Calculated properties

DFT-HSE06 run on ReTi2Al3La3Sr3O18 (P1, no. 1) finished: largest atomic moment = 1.29 μB, magnetisation = 0.00 T, lead of parallel spins over the best other order = -63 meV per magnetic atom
DFT-r2SCAN run on TiZr2LaN5 (P2_1, no. 4) finished: density = 6.12 g/cm³, cohesive energy = 6.60 eV/atom
r²SCAN+rVV10 run on Li2C2O4·8H2O (P-1) finished: magnetic moment = 0.00 μB per atom
r²SCAN+rVV10 run on IrBiO3 (Pc, no. 7) finished: density = 10.95 g/cm³, energy above competing phases = 102 meV/atom, cohesive energy = 4.77 eV/atom, states at Fermi level = 0.29 per eV per atom
DFT-r2SCAN run on ZnAl2O4 spinel (Fd-3m) finished: density = 4.62 g/cm³, energy above competing phases = -66 meV/atom, cohesive energy = 5.76 eV/atom; vs measured: density = 4.62 g/cm³ (gahnite)
r²SCAN+rVV10 run on Ni2CoTiSb4 (P4/mmm, no. 123) finished: formation energy = -0.06 eV per atom
DFT-r2SCAN run on AlY2 (P6_3/mmc, no. 194) (remark: the magnetic order is undecided) finished: largest atomic moment = 0.26 μB, magnetisation = 0.11 T, size of the spin polarisation at Fermi level = 54 %, lead of parallel spins over the best other order = 2.6 meV per magnetic atom
DFT-r2SCAN run on Ca3Hf2Ge (P21/m) (remark: the magnetic order is undecided) finished: largest atomic moment = 0.05 μB, magnetisation = 0.01 T, size of the spin polarisation at Fermi level = 7 %
DFT-r2SCAN run on Al3Ir3Mn2 (P4/mmm, no. 123) finished: magnetic moment = 0.00 μB per atom
r²SCAN+rVV10 run on BaV2S5 (Pmmn) finished: magnetic moment = 0.00 μB per atom
DFT-r2SCAN run on Zr5O3 (Imm2, no. 44) finished: formation energy = -2.19 eV per atom
DFT-r2SCAN run on dititanium trioxide (Ia-3, no. 206) finished: formation energy = -3.11 eV per atom; vs measured: Ti2O3 (R-3c): formation enthalpy = -1518 kJ/mol (298 K)
DFT-r2SCAN run on NbTiAgO5 (C2/m, no. 12) finished: formation energy = -2.52 eV per atom
DFT-r2SCAN run on Mg4Y2C3Se (P2_1/c, no. 14) finished: formation energy = -0.51 eV per atom
DFT-r2SCAN run on IrReTa (I4_1/amd, no. 141) finished: volume = 15.5 Å³ per atom
DFT-r2SCAN run on γ′-PtFe3N finished: largest atomic moment = 2.66 μB, magnetisation = 1.79 T, size of the spin polarisation at Fermi level = 71 %, lead of parallel spins over the best other order = 94 meV per magnetic atom; vs measured: saturation moment per atom = 1.58 μB (fcc)